Computed values

bare Ru(0001) surface, band of the twist of NH2 bonded to N and Ru (mixed with the rock of NH2 bonded to N and Ru; one mode per cell) at the reacting site after the step N2H4 → NHNH2* + H* (N2H4 dissociates at a bond to H), simulation cell of 1.0 nm² by r²SCAN+rVV10 (remark: not checked against measurements; the product may have lower forms) -> IIR per cell (E ⊥ surface) 0.0 km/mol
CsCl-type RuAl(110) / 4 atomic planes of hcp Ru(0001) / CsCl-type RuAl(110) junction, bottom-up, matched 5:10:5 in-plane cells, ≤ 3.2% lattice strain, aligned close-packed directions by GGA-PBEsol (remark: the same calculation in r2SCAN missed its lab check; an idealized interface) -> adhesion energy Wad between the Ru film and the top RuAl 4.91 J m⁻²
bare Cu(111) surface, bis(cyclopentadienyl)ruthenium adsorbed on a full inhibitor layer of 3-hexyne (bound by hexyne → C6H9* + ½ H2; 2.7 per nm²), less one molecule per cell,, supercell area of 1.48 nm² by optB88-vdW//r²SCAN+rVV10 (remark: not checked against measurements) -> molecular ΔE_ads (negative for binding) -0.99 eV
MoOCl4 adsorbed on Mo(110) precovered with 5.3 Cl per nm², 1.12 nm² cell by RPBE//rev-vdW-DF2 (remark: the same calculation in rev-vdW-DF2 missed its lab check on clean surfaces; the layer rearranges into a higher form than its reference, and a lower one may exist; it may split as it lands; an adsorbed state may be short-lived) -> E_ads − E_ads(clean surface), positive if weaker 1.97 eV
graphite (0001), one impact of a neutral 48 eV Ar atom, incident along the normal, on a line that passes 0.08 Å from C at the top and 1.36 Å from C at the top, slab at 0 K, at the moment of the greatest force on the projectile by r²SCAN+rVV10 on r²SCAN geometries (remark: not checked against measurements; one trajectory, not a mean) -> potential energy referenced to the undisturbed surface and a distant projectile 21.78 eV
interstitial H near the interfaces of SiO2 on 4H-SiC(0001) and (000-1), 0.6 Å into the amorphous SiO2 from interface 1, the Si face, (0001), of 4H-SiC against SiO2, bonded to 1 Si at charge +1, bonded to 1 Si at charge -1 by HISS (remark: one site in one model; the same calculation in HSE06 missed its lab check) -> defect level (+1/0) above EV of 4H-SiC 1.64 eV, defect level (0/-1) above EV of 4H-SiC 2.77 eV
diamond cubic silicon, Zn in an interstitial position (Zn(i)) by DD-RSH-CAM (remark: a lower state may be missing; a less sure level; this method missed its lab check) -> double donor level (2+/+) above Ev 0.32 eV, double donor level (2+/+) below Ec 0.76 eV
ScPtGa (Pnma), after r2SCAN structural relaxation, unit cell with b < a < c by r²SCAN + Boltzmann transport with a constant relaxation time (remark: this method missed its lab check on Hall coefficients for a constant mean free path; a component's sign depends on the scattering that is assumed; so anisotropic that a polycrystal's value can lie far from the mean) -> weak-field ordinary Hall coefficient at 295 K with the magnetic field along the a axis 5.48 ×10⁻¹⁰ m³/C, ordinary low-field Hall coefficient RH for B ∥ b at 295 K (negative for electrons) 1.84 ×10⁻¹⁰ m³/C, normal Hall coefficient at 295 K in a weak magnetic field parallel to c (negative for n-type conduction) 1.08 ×10⁻¹⁰ m³/C, directional mean of the ordinary Hall coefficient for ωcτ ≪ 1 at 295 K (RH < 0 for electrons) 2.80 ×10⁻¹⁰ m³/C
beta-silicon nitride, substitutional Hg impurity at the Si site (Hg(Si)), most favourable atomic arrangement for each defect charge by HSE (remark: not checked against measurements) -> P_min (q = -2, EF at VBM), lowest principal value of the elastic dipole tensor Pij (P > 0 for expansion) 20.9 eV, intermediate principal value of the elastic dipole tensor (positive = expansive) for charge state -2, Fermi level at the VBM 31.3 eV, maximum eigenvalue of the elastic dipole tensor Pij for q = -2 and EF = E_VBM (positive = expansive) 31.5 eV
amorphous SiOCN containing 11 atomic percent hydrogen (modeled as Si40O40N18C10H14), reaction Si-C + H2 → Si-H + H-C of one molecule with one Si-C bond, for cleavage of one typical 1.84 Å bond between the Si under attack (bound to 1 O, 2 N, 1 C) and the departing C (bound to 2 H, 2 Si, at 106°, 113° and 114° to that bond) by PBE0-D3(BJ) on r²SCAN+rVV10 geometries (remark: the glass is a bond-switching model) -> calculated supercell bandgap at the Γ point prior to insertion of the molecule 6.67 eV, calculated supercell band gap at Γ with the unreacted molecule nearby 6.73 eV, calculated Γ-point band gap of the cell at the transition state 6.01 eV, calculated Eg (supercell, Γ, product state) 6.59 eV
monoclinic P21/c ZrO2, fully relaxed cell by r²SCAN -> calculated Eg 4.2 eV
gas-phase conversion of AlF3 to Al(HCOO)F2 via protonolysis by HCOOH with release of HF by transition-state theory with Eckart tunneling on CCSD(T)//ωB97X-D3(BJ) (remark: the same calculation in ωB97M-V missed its lab check on rates; overstated, as the saddle lies below the reactants; the pair may be trapped as a complex) -> log10 of the bimolecular rate constant in cm³/(molecule·s) at 100 °C (high-pressure limit) -9.4, log10 of the bimolecular rate constant in cm³/(molecule·s) at 200 °C (high-pressure limit) -9.7, log10 of the bimolecular rate constant in cm³/(molecule·s) at 300 °C (high-pressure limit) -10.2, log10 of the bimolecular rate constant in cm³/(molecule·s) at 400 °C (high-pressure limit) -10.7
N on O's site in amorphous In-Ga-Zn oxide (In:Ga:Zn = 2:3:1), at an O site originally bonded to Ga at 1.91 Å, Zn at 1.95 Å, Zn at 1.98 Å, In at 2.20 Å by HSE (remark: a learned potential made the glass; not checked against measurements, and a related check on crystals missed; a single hole may be bound too weakly; one site in one model; includes a lasting rearrangement of the glass) -> effective U parameter (correlation energy) -0.74 eV
rutile titania, substitutional Ru impurity at the Ti site (Ru(Ti)) by DD-RSH-CAM -> dNN(Ru–O) at q = +3 1.83 angstrom, magnitude of the Ru displacement from its lattice site for defect charge +3 0.11 angstrom, dNN(Ru–O) at q = +2 1.83 angstrom, magnitude of the Ru displacement from its lattice site for defect charge +2 0.08 angstrom, dNN(Ru–O) at q = +1 1.92 angstrom, magnitude of the Ru displacement from its lattice site for defect charge +1 0.00 angstrom
a free-standing (-111) film of 3 cation layers cut from monoclinic (P21/c) HfO2, with 4 H2O taken up on each face per 44 Å² cell by r²SCAN+rVV10 (remark: not checked against measurements; some molecules are loosely bound and turn easily; sensitive to the arrangement of H) -> average bond length d of OH with 2 cation neighbors on the higher-vacuum-level side 2.16 angstrom, avg. Bader charge of 2-fold cation-coordinated OH on the slab face with higher E_vac -0.69 e, mean Bader charge of H2O bound to no cations (at the face with the higher vacuum level) -0.01 e, average bond length d of H2O with 1 cation neighbor on the higher-vacuum-level side 2.31 angstrom, average net Bader charge of H2O with 1 cation neighbor at the higher-vacuum-level surface 0.01 e
reaction Al(C2H5)2(EtCp)* → Al(C2H5)(EtCp)* + C2H5* on Al-terminated RuAl(100) by r²SCAN+rVV10//rev-vdW-DF2 (remark: this method puts whole depositions too far uphill) -> ΔrE for separately adsorbed species 0.07 eV